Simulation summary

DFT-LDA predicts that ZrNiCuSi2 [I-4m2] (remark: doubtful: it includes the strain energy of another functional's geometry) has a formation enthalpy of -0.75 eV atom⁻¹.
HSE gives Mg2STe(11-20) surface [R3m] (slab thickness = 6.4 Å) a calculated E_g of 3.25 eV.
r²SCAN predicts that a neutral missing F atom (VF) (site 1 of 2) in Rb2PdAgF6 [I4/mmm] (30-atom simulation cell, with respect to the elemental phases) (remark: doubtful: it includes the strain energy of another functional's geometry) has a defect formation energy of 2.90 eV.
HSE predicts that a neutral Sc-on-In antisite in ScIn2N3 [Immm] (30-atom cell, from the pure elements) (remark: doubtful: it includes the strain energy of another functional's geometry) has a defect formation energy of -4.70 eV.
GGA-PBEsol predicts that a Hg-on-Zn substitution (HgZn) in AuCu4Zn4 [I4/mmm] (1 in every 12 substituted) has a N(E) within ~0.4 eV of E_F of 0.291 states/eV per atom.
GGA-PBEsol predicts that a Zn-on-Hg substitution (ZnHg) in BaHg2 [Imma] (1 in every 16 substituted) has a substitutional energy of 0.58 eV.
HSE06+D3(BJ) gives a nanosheet of La2GeI2 [P-3m1] (1L) a calculated E_g of 0.76 eV.
HISS predicts that a P-on-N substitution (PN) (site 1 of 6) in Al3B4N6As [R3m] (16.7% P doping) has a N(E) within ~0.4 eV of E_F of 0.009 states/eV per atom.
r2SCAN+rVV10 gives a neutral Co vacancy (7-fold site) in Nb4Co5Sb5 [I-4] (28-atom cell, from the pure elements) (remark: doubtful: it includes the strain energy of another functional's geometry) a defect formation energy of 2.10 eV.
GGA-PBEsol predicts that a neutral missing Ca atom (VCa) in CaTa2O6 (calcium metatantalate) [C2/m] (36-atom simulation cell, with respect to the elemental phases) has a defect formation energy of 11.48 eV.
r²SCAN gives a Hf-on-Sc substitution (HfSc) (16-fold site) in Sc3Pt7Si4 [P-1] (1 in every 6 substituted) a N(E) within ~0.4 eV of E_F of 0.447 states/eV per atom.
HSE predicts that the (11-20) surface of Be2Hf [P6/mmm] (3.8 Å film) has a N(E) within ~0.2 eV of E_F of 0.723 states/eV per atom.
HSE gives GaAlBAs3(010) surface [Cm] (slab thickness = 9.4 Å) a calculated E_g (direct) of 1.605 eV.
GGA-PBEsol gives Ta5Pd(010) surface [Cmmm] (slab thickness = 13.5 Å) a surface energy γ of 2.98 J m⁻².
MS-PBEl predicts that a nanosheet of NbMoSe3Te [Pmn2_1] (1L) has a N(E) within ~0.2 eV of E_F of 0.809 states/eV per atom.
r2SCAN+rVV10 predicts that a neutral missing Cl atom (VCl) (site 2 of 2) in CaInCl3 [Cmcm] (30-atom supercell) has an average outward displacement of the defect's nearest neighbors of 0.100 Å and a max. displacement of host atoms of 0.577 Å.